Computed values

1. B1 Ga1 N2 [P3m1, #156], +1.6% equibiaxial strain in (0001): r²SCAN V/N 8.9 Å3/atom
2. ordered HgS0.5Te0.5 [R3m, #160]: MACE-MPA-0 (machine-learned potential) V/N 32.2 Å3/atom